DFT results

crystal	symmetry	system	functional	remark	result
Cu(111) with subsurface interstitial N	-	2.0 N/nm², most stable site at a depth of 2.15–4.3 Å	rev-vdW-DF2	-	Δz of N from the topmost clean-surface atoms (positive outward) -3.05 Å; nearest-neighbor N–Cu distance 1.93 Å; q_Bader(N) -1.11 e
NiAl	Pm-3m	free-standing (100) slab, 1.29 nm thick,, 9 atomic layers, Al-terminated on both sides, ordered F adlayer of 6.1 atoms/nm² on the top surface, T = 300 K, transport along [010]	DFT-r2SCAN	not checked against measurements	ballistic conductance per unit width for a Fermi level shift of -0.2 eV 15.4 G₀/nm; ballistic conductance per unit width for a Fermi level shift of -0.1 eV 15.1 G₀/nm; ballistic conductance per unit width for a Fermi level shift of +0.1 eV 15.3 G₀/nm; ballistic conductance per unit width for a Fermi level shift of +0.2 eV 14.0 G₀/nm
gas-phase dissociation InBr3(NHMe2)⁺ (in loosely held pieces) → InBr3 + HNMe2⁺	-	-	ωB97M-V//ωB97X-D3(BJ)	not checked against measurements	dissociation energy D_0 0.53 eV
two-atom system of uncharged Be and Zn in free space	-	ΔE = E_pair − ΣE_atom, lowest electronic state identified	scalar-relativistic LDA	not checked against measurements	two-body interaction energy at 0.35 Å separation 680.2 eV; two-body interaction energy at 0.4 Å separation 489.9 eV; two-body interaction energy at 0.45 Å separation 362.3 eV; two-body interaction energy at 0.5 Å separation 270.9 eV; two-body interaction energy at 0.6 Å separation 153.3 eV; two-body interaction energy at 0.7 Å separation 89.06 eV
β-Ga2O3 (010) surface without adsorbates	-	surface O atom (bonded to 3 Ga; 1.7 Å below the surface's top heavy atom; one of 8 alike)	r²SCAN+rVV10	the surface is metastable, as it has a lower form	O-Ga bond length (min) 1.85 Å; maximum bond distance r_max(O–Ga) 1.98 Å
Al substituting for Si at the coincidence interface of C54 TiSi2(001) with Ru(0001)	-	one solute per 0.79 nm² of interface, 1:3 commensurate surface cells, twist angle 29.9°, in-plane strains of 2% and 1.4% in Ru, axes chosen so that a < b < c	DFT-PBEsol	not checked against measurements; an idealized interface, with no sites tried inside the Ru	E_seg at the most stable segregation site, relative to a substitutional site in bulk TiSi2 (negative if bound) -0.27 eV
pre-addition complex of VOCl3 with BH3 en route to VH(BH2O)Cl3 in the gas phase	-	spin multiplicity 1	ωB97X-D3(BJ)	-	order of the additional chlorine-boron bond between the two reacting species from Mayer analysis 1.12; net charge of the first reactant fragment from Hirshfeld population analysis 0.01 e
an isolated pair of neutral Se and Br atoms	-	lowest electronic state found	scalar-relativistic r²SCAN	-	HOMO energy at 0.3 Å -2.56 eV; HOMO energy at 0.35 Å -2.86 eV; HOMO energy at 0.4 Å -2.27 eV; HOMO energy at 0.45 Å -2.30 eV; HOMO energy at 0.5 Å -3.89 eV; HOMO energy at 0.6 Å -3.61 eV
clean NiSi(010) surface (indexed in Pnma with b as the shortest axis)	-	surface Si atom (bonded to 4 Ni and Si, and to O of the adsorbate; level with the adsorbate-free surface's top heavy atom) beside intact adsorbed iPrOH, adsorbate coverage of 0.89 per nm²	r²SCAN ΔSCF on r²SCAN+rVV10 geometries	its lab check passed, but had no case like this; the thin slab distorts; the surface is metastable, as it has a lower form	Si 2p3/2 core-level binding energy (CLBE, Fermi-level reference, aligned to one measured peak) 100.03 eV; Si 2p3/2 binding energy shift relative to the substrate peak 0.46 eV; initial-state component of the Si 2p3/2 binding energy shift with respect to the substrate line 0.35 eV; Si 2p3/2 final-state shift vs. the substrate line 0.11 eV
amorphous InGaZnO4 (cooled at 3 K/ps)	-	O atom (bonded to 2 In, 1 Ga and 1 Zn; 3.00 Å from the defect) at interstitial H (charge -1; as a hydroxyl; nearest metals Ga at 2.4 Å, Ga at 2.4 Å, In at 2.6 Å, In at 2.7 Å and In at 2.9 Å)	LAK on r²SCAN geometries	such values missed their lab check; a learned potential made the glass; metals trap two of the electrons, and in HSE06 such forms are almost never as stable as charge +1	electric quadrupole coupling constant C_Q of the O-17 nucleus 3.06 MHz
the gas-phase dissociation RuS3⁻ → RuS2 + S⁻	-	-	ωB97M-V//ωB97X-D3(BJ)	not checked against measurements; unsure, as CCSD(T) disagrees; the double hybrid and the other functionals disagree; a ground state's spin is unsure	dissociation energy D_0 4.65 eV
t-phase ZrO2 (space group P42/nmc) with 3.12 cation% Ca and 6.25 cation% Nb	-	cell and ions relaxed to zero stress, single Zr29Nb2CaO64 SQS cell	DFT (LDA)	not checked against measurements	tr(ε_∞)/3 5.61
zinc-blende InP	-	bismuth incorporated on the indium sublattice (Bi_In), growth conditions chosen to minimise the dopant's formation energy, chemical potentials of 0 eV (Bi) and -0.71 eV (In) referenced to the elements	r²SCAN+rVV10 with HSE06 band edges	not checked against measurements	formation energy at the VBM for charge state +2 0.46 eV; formation energy at the VBM for charge state +1 0.65 eV; formation energy at the VBM for charge state 0 1.41 eV; defect formation enthalpy with the Fermi energy at midgap 1.35 eV
rutile TiO2	P42/mnm	oxygen monovacancy (V_O), charge +1, spin 1/2, about Cs symmetry, nucleus: Ti with 6 O at 1.91 to 1.99 Å, 3.51 Å from the atom with the most spin	r²SCAN on HSE06 geometries	hardly checked against measurements for such a metal; the defect's images may have set the spin's place; much of the isotropic part may be the PAW potential's error; its structure isn't quite that of the measured centre; the orbital term is left out, and may be large; in a test radical the isotropic part was over 25% off the all-electron value	isotropic part of the ⁴⁷Ti hyperfine tensor -2.82 MHz
a-In–Ga–Zn–O with cation ratio In:Ga:Zn = 3:1:2	-	O atom (bonded to 3 In and 1 Zn at 1.93 to 2.36 Å), undefected host, quenched structure no. 7	LAK on r²SCAN geometries	such values missed their lab check; a learned potential made the glass	electric quadrupole coupling constant C_Q of the O-17 nucleus 3.19 MHz
NO on Mo(321)	-	-	optB88-vdW//rev-vdW-DF2	the same calculation in rev-vdW-DF2 missed its lab check on binding energies; some starts fell apart, so it may be short-lived	harmonic free energy of adsorption at 10 Pa and 200 °C -2.33 eV; harmonic free energy of adsorption at 10 Pa and 300 °C -2.08 eV; harmonic free energy of adsorption at 10 Pa and 400 °C -1.82 eV
dissociation of adsorbed MoOBr4 into adsorbed MoBr4 and O on Mo/N-terminated β-Mo2N(001)	-	-	rev-vdW-DF2	this method missed its lab check; the path may rise further; a much lower path may exist; only an estimate, as no saddle converged; further bonds break past the saddle	forward activation barrier from the adsorbed reactant 1.55 eV; E_a,app (from the gas-phase reactant) -4.91 eV
(Sc, Ta) co-doped monoclinic ZrO2 (P21/c) with 12.5% Sc and 12.5% Ta on the cation sites	-	cell and ions relaxed to zero stress, single Zr24Sc4Ta4O64 SQS cell	r²SCAN+rVV10	-	average Z*_Born(Sc) 4.00 e; average Z*_Born(Zr) 5.31 e; average Z*_Born(Ta) 6.31 e; average Z*_Born(O) -2.64 e
non-crystalline Al2O3 with 7.2 F atoms per square nanometre	-	ligand transfer F* + HCl → Cl* + HF, which hands Cl to a top Al atom (originally bonded to 2 O and 2 F), 1.11 nm^2 surface supercell	HSE06-D3(BJ)//r²SCAN+rVV10	not checked against measurements; one patch of a glass that a learned potential made; the surface is metastable, as it has a lower form	pre-reaction adsorption energy, negative for a bound state -0.59 eV; ΔE_rxn (separated reactants → separated products) 0.12 eV; reaction energy from the separated reactants to the adsorbed products, before desorption -0.25 eV; reaction energy of the product desorption step 0.37 eV
the gas-phase reaction MoCl(NH2)4 → Mo(NH2)4 + Cl	-	-	ωB97M(2)//PBE0-D3(BJ)	-	BDE_298 326.7 kJ mol⁻¹
wurtzite GaN alloyed with Li and Zr at 2.08% and 4.17% of the cation sites, respectively	-	unstressed, one Ga45Zr2LiN48 SQS, uniform polarity inversion across the flat-layer hexagonal state	DFT (LDA)	the same calculation in r2SCAN+rVV10 missed its lab check; real films switch at far lower fields	intrinsic coercive field from max. dE/dP along the path, forward switching 34.8 MV/cm; backward intrinsic coercive field (maximum-slope estimate from the switching path) 34.6 MV/cm
the gas-phase silylation Ru(acac)2(CO)2 + SiH4 → Ru(SiH3)(acac)(CO)2 + Hacac	-	Hacac: acetylacetone (enol), acac: acetylacetonate	r²SCAN-D4//ωB97X-D3(BJ)	not checked against measurements; part of the path wasn't followed, so the barrier may be higher	activation enthalpy ΔH‡ at 298 K for the singlet pathway from isolated reactants 80.4 kJ mol⁻¹
beta-Si3N4	P63/m	N on Si's site, charge +1, Cs symmetry, local vibrational mode: the only one, mostly of atoms other than the defect's N, in a phonon gap	RPBE at r²SCAN's lattice	its lab check passed, but had no case like this	harmonic frequency ω 811 1/cm
antiparallel bilayer ZrSe2 with AbC AcB stacking	-	notation starts at the bottom, capitals mark anions, subject to a perpendicular field D/ε0, positive when directed upward, structure kept fixed	r²SCAN+rVV10	not checked against measurements	out-of-plane electronic polarizability per unit area divided by ε_0 (slope of potential step vs. field) 10.34 Å
reaction Ru(Me-amd)2(CO)2* → Ru(Me-amd)2(CO)* + CO* on Ru(0001) precovered with 5.0 H per nm²	-	1.59 nm² cell, Me-amd: N,N'-dimethylacetamidinate	r²SCAN+rVV10//rev-vdW-DF2	the same calculation in rev-vdW-DF2 missed its lab check on clean surfaces' barriers; the search may have missed a lower arrangement of the layer	forward activation barrier from the adsorbed reactant 0.69 eV; E_a,app (from the gas-phase reactant) -3.59 eV; transition-state energy relative to that on the clean surface, both referenced to the gas phase 0.23 eV
glassy In2O3	-	O atom (neighbours In at 2.13 Å (which has 5 O), In at 2.24 Å (5 O), In at 2.29 Å (5 O), In at 2.52 Å (6 O); 2.71 Å from the defect) at an O vacancy (charge +2; the missing O was bonded to 3 In; nearest metals In at 2.2 Å, In at 2.4 Å, In at 2.6 Å, In at 3.2 Å and In at 3.6 Å), 1 eV smearing, energy calibration from the experimental ZnO peak position	r²SCAN with half a core hole	not checked against measurements; a learned potential made the glass	σ_peak (O K-edge absorption, 1st of 5 peaks) 1.17 Mb; X-ray absorption cross-section σ at the 2nd of 5 O K-edge peaks 0.87 Mb; O K-edge NEXAFS cross section at the 3rd of 5 maxima 0.90 Mb; absolute height of the 4th of 5 oxygen K-edge XAS peaks 0.45 Mb; absolute height of the 5th of 5 oxygen K-edge XAS peaks 0.41 Mb
Zr2CuSi4	Cmcm	geometry optimized at the r²SCAN level, axis convention c < a < b	DFT-HSE06	-	ballistic conductance per unit area across the (001) plane 0.353 ×10¹⁵ S/m²; ballistic conductance per unit area across the (100) plane 0.402 ×10¹⁵ S/m²; ballistic conductance per unit area across the (010) plane 0.169 ×10¹⁵ S/m²; ballistic conductance per unit area across the (110) plane 0.401 ×10¹⁵ S/m²; ballistic conductance per unit area across the (101) plane 0.335 ×10¹⁵ S/m²; ballistic conductance per unit area across the (011) plane 0.353 ×10¹⁵ S/m²
bare TiN(100)	-	reaction HfCp(OMe)3 → Hf(C5H5)(OMe)2* + OMe* (HfCp(OMe)3 = (cyclopentadienyl)trimethoxohafnium), 1.16 nm² cell, gas at 10 Pa	transition-state theory on r²SCAN+rVV10	this method missed its lab check on sticking probabilities; crowded by its periodic images	E_a(from adsorbed state, 250 °C) in the Arrhenius rate law 1.41 eV; log₁₀ of the Arrhenius prefactor for the surface reaction starting from the adsorbed state, in s⁻¹, at 250 °C 13.3; log10 of the surface reaction rate constant relative to the adsorbed state, k in s⁻¹, T = 250 °C -0.3; log k_b (base 10, backward reaction, s⁻¹) at 250 °C 5.7; base-10 logarithm of the per-site forward rate in s⁻¹ at 250 °C, assuming no reverse reaction -0.3
bare W(110)	-	-	RPBE on r²SCAN+rVV10 geometries	-	E_vac − E_F 4.68 eV
the gas-phase dissociation Si(SiH3)F2 → SiF2 + SiH3	-	-	B2GP-PLYP-D3(BJ)//ωB97X-D3(BJ)	not checked against measurements	dissociation energy at 0 K 1.23 eV
AlH3 on the Al-terminated (110) surface of Al3Ta	-	-	rev-vdW-DF2	-	shortest Al_ads–Al_surf distance 2.63 Å; smallest bond length between Al of the adsorbate and Ta of the surface 2.79 Å; smallest bond length between H of the adsorbate and Al of the surface 1.74 Å; maximum Al-H bond length within the adsorbate 1.79 Å
polar orthorhombic (Pca21) Hf0.5Zr0.5O2	-	(111) film at 0% biaxial strain, one quasi-random Hf16Zr16O64 cell, uniform polarization reversal through the tetragonal structure	DFT-r2SCAN	the same calculation in r2SCAN+rVV10 missed its lab check; real films switch at far lower fields	intrinsic coercive field from max. dE/dP along the path, forward switching 14.7 MV/cm; backward intrinsic coercive field (maximum-slope estimate from the switching path) 14.8 MV/cm